niobium platinum sulfide (NbPt3S8) (P-3m1), +2.4% biaxial strain in the (0001) plane by v2-sregTM => N(E) within ~0.4 eV of EF 0.230 states/eV per atom
Ge5Si5C2 (Cm), +0.8% uniaxial strain along [010] by DFT-PBEsol => N(E) within ~0.4 eV of EF 0.176 states/eV per atom, E_strain 0.307 meV per atom, σ_uniaxial (tensile > 0) 0.858 GPa
NiAg (Pmma), spins alternating (010) planes by TM => N(E) within ~0.4 eV of EF 1.671 states/eV per atom, highest spin moment of any atom 0.001 μB
Au2CuAlTe4 (P1) by DFT-PBEsol => N(E) within ~0.4 eV of EF 0.512 states/eV per atom, energy per atom referenced to the I-42m atomic arrangement 4.426 meV per atom
zirconium hafnium nitride (ZrHfN2) (P3m1), on the lattice of ZrTiN2 by LAK => N(E) within ~0.4 eV of EF 0.261 states/eV per atom
Cu4As6N12O (I-43m), at 12 GPa by DFT (r2SCAN) (remark: doubtful: the average over energy may be far from the value at the Fermi level itself, and can even change the other way) => N(E) within ~0.4 eV of EF 0.454 states/eV per atom, spin polarisation near the Fermi level -54.60 %
In2Ge3S3Te3 (R3m) by HSEsol => N(E) within ~0.4 eV of EF 0.170 states/eV per atom
WV2S2Se4 (P3m1), spins alternating (11-20) planes by r2SCAN+D3(BJ) => N(E) within ~0.4 eV of EF 0.332 states/eV per atom, highest spin moment of any atom 0.489 μB